{"compound": "KNaTaNbO6", "space_group": "F-43m, cubic", "method": "revTPSS", "remark": "doubtful: the cell and its end members may not have kept one structure", "E_mix (ref. K2TaNbO6 and Na2TaNbO6, both Fm-3m) [meV atom⁻¹]": 1.993}